crystal & space group & system & method & remark & result \\
\hline
gas-phase reaction CoH(PF3)4 → Co(PF3)4 + H & - & - & PBE0-D3(BJ) & not checked against measurements & reaction enthalpy at 298 K 277.7 kJ/mol; reaction entropy at 298 K and 1 bar 141 J/(mol K) \\
(001)-oriented monoclinic HfO$_{2}$ between (001)-oriented Ti$_{3}$AlC electrodes & - & added O atom (bonded to 2 Hf at 2.04 to 2.09 Å and 1 Ti at 2.41 Å; 2.1 Å into the monoclinic HfO2(001) from the electrode's outer plane) at interstitial O (2.1 Å into the monoclinic HfO2(001) from the electrode's outer plane) in a stack & PBEsol ΔSCF on r2SCAN geometries & atoms' shifts narrowly missed their lab check; one small model of the interface; includes a wider rearrangement of the stack; the stack's own moments are left out; the shift's zero is unsure by a few tenths of an eV & core-level O 1s binding-energy shift (relative to the mean line 3 to 5.5 Å from the metal in the monoclinic HfO2(001) without the defect) -1.14 eV; initial-state part of the O 1s shift (relative to the mean line 3 to 5.5 Å from the metal in the monoclinic HfO2(001) without the defect) -0.48 eV; final-state (screening) part of the O 1s shift (relative to the mean line 3 to 5.5 Å from the metal in the monoclinic HfO2(001) without the defect) -0.66 eV \\
gaseous CrI3 & - & name: chromium triiodide & ωB97M-V//ωB97X-D3(BJ) & spin-contaminated & change in the cation's energy on relaxing from the neutral's geometry (the cation is rearranged) -0.48 eV \\
bare Mo(110) & - & reaction OctSH → C8H17S* + H* (by C-H scission; OctSH = 1-octanethiol), 1.54 nm² cell & r2SCAN+rVV10 & - & C-H distance at the transition state (a bond that the reaction breaks) 1.44 Å; lower bound on the transition state's imaginary frequency 1061 cm-1 \\
diamond-cubic Ge & #227 & selenium on a lattice site (Se$_{Ge}$), defect charge +1, spin moment 1 μ$_{B}$, 1×10²⁰ defects per cm³, phonon-electron scattering not included & r2SCAN + T-matrix and Boltzmann transport & this method missed its lab check on dopants that give free carriers; leaves out scattering by the defect's spin or reorientation; sensitive to a small gap between the defect's levels & lattice thermal conductivity at 300 K (with only the defect's mass change) 60.2 W/(m K); lattice thermal conductivity at 300 K (with only the defect's force-constant change) 37.1 W/(m K) \\
the gas-phase reaction Mg(iPr)2 → MgH(iPr) + propene & - & - & ωB97M-V//PBE0-D3(BJ) & not checked against measurements & activation enthalpy at 298 K (one step) 132.5 kJ/mol; Gibbs energy of activation at 298 K and 1 bar (one step) 133 kJ/mol; Gibbs energy of activation at 500 K and 1 bar (one step) 133 kJ/mol; Gibbs energy of activation at 700 K and 1 bar (one step) 134 kJ/mol \\
H$_{3}$PO$_{4}$-aided aqueous reaction of water with the SiCN model cluster Si(OH)$_{3}$-NHCH$_{3}$ that breaks the Si–N bond & - & microsolvated by 3 extra waters, 1 mol/L etchant, associative route & PBE0-D3(BJ)/SMD//B3LYP-D4 & this method missed its lab check & Gibbs energy of the reactant complex relative to the separated reactants (25 °C) -23.4 kJ/mol; Gibbs energy of the first transition state relative to the separated reactants (Si-O forms, 25 °C) -0.2 kJ/mol; Gibbs energy of the first intermediate relative to the separated reactants (adduct, 25 °C) -16.6 kJ/mol; Gibbs energy of the second intermediate relative to the separated reactants (adduct, 25 °C) -20.5 kJ/mol; Gibbs energy of the third transition state relative to the separated reactants (Si-N breaks, 25 °C) 0.8 kJ/mol; Gibbs energy of the product complex relative to the separated reactants (25 °C) -89.0 kJ/mol \\
loss of H from cyclo[C(CH(CH$_{3}$)$_{2}$)CH$_{2}$CH$_{2}$C(CH$_{3}$)CHCH]* to the surface, giving cyclo[C(CH(CH$_{3}$)$_{2}$)CHCH$_{2}$C(CH$_{3}$)CHCH]* + H*, on Ru(10$\bar{1}$5) & - & - & r2SCAN+rVV10//rev-vdW-DF2 & not checked against measurements & reaction energy (each species adsorbed separately) -0.54 eV \\
the gas-phase reaction Al(Me-amd)(CH3)2 → Al(CH3NC(CH2)NCH3)(CH3) + CH4 & - & Me-amd: N,N'-dimethylacetamidinate & optB88-vdW//PBE0-D3(BJ) & the same calculation in ωB97M-V missed its lab check on main-group barriers & activation enthalpy at 298 K (one step) 234.6 kJ/mol \\
N-doped amorphous In-Zn-O (one N_O, In:Zn = 1:3) & - & O site, pre-defect bonds 1.92/2.15 Å to Zn and 2.17/2.43 Å to In, E$_{F}$ = E$_{C}$, vs. ½N$_{2}$ and ½O$_{2}$ & HSE06 (relaxed in HSE06) & a learned potential made the glass; not checked against measurements, and a related check on crystals missed; one site in one model; includes a lasting rearrangement of the glass & formation energy (charge 0) 4.87 eV; formation energy (charge -1) 3.88 eV \\
ZrO$_{2}$ (polar orthorhombic, Pca2_1) co-doped with Gd on 6.25% and Ti on 3.12% of cation sites, with charge-compensating vacancies on 1.56% of the O sublattice & - & 0 GPa, Zr$_{29}$Gd$_{2}$TiO$_{63}$ quasirandom supercell, single configuration & r2SCAN+rVV10 & not checked against measurements & mean optical permittivity 5.03 \\
La-doped tetragonal (P42/nmc) HfO$_{2}$ with La on 6.25% of cation sites and compensating vacancies on 1.56% of O sites & - & 0 GPa, Hf$_{30}$La$_{2}$O$_{63}$ quasirandom supercell, single configuration & r2SCAN+rVV10 & this method missed its lab check; the tetragonal cell is distorted, and is tetragonal only on average & energy relative to the polar Pca21 phase 32.9 meV per formula unit \\